Within hybrid DFT (HSE06), a substitutional Zn impurity complexed with Co in an interstitial position in silicon (charge -1, spin 1, about C3v symmetry, nucleus: Si with 4 Si at 2.35 to 2.36 Å, 4.6 Å from the atom with the most spin, mean of 3 alike) (remark: the isotropic part lacks core polarization) is found to have a principal ²⁹Si hyperfine value (smallest in size) of -4.04 MHz, a principal ²⁹Si hyperfine value (middle in size) of -4.22 MHz and a principal ²⁹Si hyperfine value (largest in size) of -5.72 MHz.